First-principles data

formula; system; theory; remark; result
bare Pt(111) surface; one impact of a neutral 6.8 eV Xe atom, approach at 30° from perpendicular, extrapolated incoming path passing two first-layer Pt atoms at 1.38 and 1.86 Å, target temperature 0 K, depth increasing inward from the highest host atom; r2SCAN molecular dynamics; one trajectory, not a mean; "shortest projectile–atom distance in the 122.8 fs snapshot 2.63 angstrom; shortest projectile–atom distance in the 152.8 fs snapshot 2.70 angstrom; shortest projectile–atom distance in the 211.7 fs snapshot 3.25 angstrom; shortest projectile–atom distance in the 240.4 fs snapshot 3.68 angstrom; shortest projectile–atom distance in the 269.2 fs snapshot 3.91 angstrom; shortest projectile–atom distance in the 327 fs snapshot 4.64 angstrom"
interstitial C at the asymmetric 22° grain boundary (10 -9 -1 7)/(5 -11 6 7) in hcp Ru; site ranked 96 of 101 from the most stable by a learned potential, 0.84 solute atoms per nm²; PBEsol + Landauer transport; the same calculation in r2SCAN missed its lab check on pure metals' clean boundaries; "impurity-induced excess boundary resistance (resistance × area) 0.054 fΩ m²; ASR (area-specific resistance) 0.722 fΩ m²; average reflection probability R for electrons incident from the (10 -9 -1 7) grain 52.7 %; average reflection probability R for electrons incident from the (5 -11 6 7) grain 53.9 %; Landauer–Büttiker conductance per unit area 0.7382 ×10¹⁵ S/m²"
rearranged form of α-cristobalite SiO2(101) with NH2, after replacing 4.9 NH2 per nm² by Cl; A = 1.63 nm² per surface cell; rev-vdW-DF2//r2SCAN+rVV10; the surface is metastable, as it has a lower form; vacuum level offset between the modified and unmodified surfaces (modified minus unmodified), referenced to the bulk-like region of the slab 2.05 eV
an O vacancy with added 2 F near the interface of amorphous HfO2 on amorphous InGa3Zn2O8; 0.7 Å into the amorphous InGa3Zn2O8 from interface 1; HISS; "one site in one model; not checked against measurements"; "−ΔE for the capture of 2 free F atoms, with q = 0 before and after capture 9.37 eV; total detachment energy of 2 F to free atoms, Fermi level at the conduction band edge of amorphous InGa3Zn2O8 9.37 eV"
gas-phase dissociative electron attachment e⁻ + SnF4(py) → SnF3(py)⁻ (as loosely held pieces) + F; py: pyridine; PBE0-D3(BJ)//ωB97X-D3(BJ); not checked against measurements; thermodynamic energy threshold E_thr at 0 K 1.14 eV
InGaZnO4 with an amorphous structure; "Ga atom (bonded to 5 O; 3.66 Å from the defect) at interstitial H (charge +1; as a hydroxyl; nearest metals Ga at 2.3 Å, Zn at 2.6 Å, In at 2.8 Å, In at 2.9 Å and In at 3.0 Å)"; DFT-r2SCAN; "such values missed their lab check; a learned potential made the glass; includes a lasting rearrangement of the glass"; "C_Q(⁷¹Ga) 5.8 MHz; quadrupole asymmetry parameter η 0.53"
one Pt atom on free-standing pristine monolayer h-BN, at 2% biaxial tension; -; HSE06+rVV10 on r2SCAN+rVV10 geometries; not checked against measurements; activation energy for penetration of the sheet from the site where it lands 5.99 eV
second TS in the aqueous Si-Ge bond-breaking reaction between HF and the Si(GeH3)F2-GeH3 cluster model of SiGe; "3 further explicit waters, etchant at 1 mol/L, associative path; at this point: Si-Ge breaks"; ωB97M-V/SMD//B3LYP-D4; -; "Si(central)–Ge(leaving) Wiberg index 0.26; q_IAO(central Si) 1.60 e; IAO charge on the leaving Ge -0.30 e"
Ru(NH2OH)(H2O)5³⁺ (aq); "octahedral, doublet, ligand bound by 1 amine N, protonated at O on N; ligand, in any protonation state: hydroxylamine"; ωB97M-V/SMD//B3LYP-D4 with no outer waters; -; "IAO charge on Ru 1.40 e; intrinsic atomic orbital (IAO) charge of the NH2OH ligand 0.35 e; average IAO charge per water ligand 0.25 e; intrinsic atomic orbital (IAO) charge of the most positive hydrogen 0.459 e; spin density condensed to the ruthenium atom 0.92"
a-In–Ga–Zn–O with cation ratio In:Ga:Zn = 10:1:1; O atom (bonded to 3 In at 2.09 to 2.30 Å), defect-free, melt-quenched sample 4; HSE06 on r2SCAN geometries; "such values missed their lab check; a learned potential made the glass"; electric quadrupole coupling constant C_Q of the O-17 nucleus 5.31 MHz
β-Si3N4; boron–carbon defect pair (BSi–CSi), charge +1, spin 1, about Cs symmetry, nucleus: N with 3 Si at 1.73 to 1.75 Å, 2.79 Å from the atom with the most spin, mean of 2 alike; DFT-HSE06; -; "¹⁴N isotropic hyperfine coupling constant 2.40 MHz; ¹⁴N anisotropic hyperfine constant b (A∥ = a + 2b) 1.68 MHz; CQ(¹⁴N) -1.97 MHz; η 0.23; spin density integrated over the atom's Voronoi cell 0.053 electrons; integrated s spin density inside the atomic PAW sphere 0.002 electrons"
adsorbate-free (111) surface of CoSi2 with Si/Co/Si as its top three atomic layers; N atom (bonded to 2 C and Si, and to Si of the surface) of intact adsorbed SiH3(NEt2), θ = 0.91 nm⁻²; PBEsol ΔSCF on r2SCAN+rVV10 geometries; "not checked against measurements; at best metastable, as a reacted form is lower"; core-level N 1s binding-energy shift (relative to N bonded to 2 C and Si in gaseous SiH3(NEt2), after adding the adsorbate-free surface's work function) 0.72 eV
hydrogen-terminated Si-face 4H-SiC(0001) surface (one H on each surface Si); band of the bend of SiH bonded to three C (8 modes per cell) at the reacting site after the step Si-H* + HfCl4 → Si-HfCl3* + HCl, A_cell = 1.0 nm²; DFT-PBEsol; "the product may have lower forms; less sure, as it couples to atoms that were held"; ω_harm (intensity-weighted mean) 743 cm-1
normal Si-Si bond near the interface between Si(001) and SiO2; 0.2 Å into the amorphous SiO2 from interface 2, total charge 0, reaction: Si-Si + HCl → Si-Cl + H-Si; DFT-r2SCAN; "one path at one site in one model; an end point may not be fully relaxed; more than one step, with one saddle converged; the path dips below its end; only H's modes are counted; not checked against measurements"; "ΔE_ZPE‡ (forward, H) -0.097 eV; forward-barrier shift from zero-point motion with deuterium -0.069 eV; ZPVE correction to the reverse reaction barrier with H -0.110 eV; ZPE(transition state) − ZPE(final state) for deuterium -0.078 eV; ZPE correction to the reaction energy (H) 0.013 eV; ZPE correction to ΔE_rxn with D in place of H 0.009 eV"
clean Si(001)-2×1; reaction SiH3CH3(g) → SiH2CH3* + H* (dissociative adsorption) at neighbouring atoms of two dimers in one row (bare Ge and bare Ge), 2.36 nm² cell; HSE06-D3(BJ)//r2SCAN+rVV10; not checked against measurements; energy of adsorption before reaction, with negative values for bound states -0.61 eV
Cu2O(100) with 5.6 bridging OH per nm² (a model of copper's native oxide), carrying the product of O-H* + Ru(PhEt)(Et-chd) → O-Ru(PhEt)(Et-chd·H)*; H2 adsorbed, slab cell with a surface area of 1.43 nm²; transition-state theory on optB88-vdW//r2SCAN+rVV10; not checked against measurements; "Arrhenius activation energy for molecular desorption (250 °C) 0.04 eV; log10 of the first-order rate constant for molecular desorption in s⁻¹ at 150 °C 11.9; log10 of the first-order rate constant for molecular desorption in s⁻¹ at 250 °C 12.0; log10 of the first-order rate constant for molecular desorption in s⁻¹ at 350 °C 12.1; log10 of the first-order rate constant for molecular desorption in s⁻¹ at 450 °C 12.1"